Computed values

crystal  system  method  remark  (+6/+3) charge transition level above the a-In₂O₃ VBM [eV]
V_O complex with 2 N replacing 2 neighboring O, near the a-HfO₂/a-In₂O₃ interface  within non-crystalline In₂O₃, 0.6 Å from interface no. 1  HISS  one site in one model; the glass itself may hold the carrier; the defect moves or rebonds away from this site; includes a wider rearrangement of the stack; an unsure charge correction; the same calculation in HSE06 missed its lab check  2.33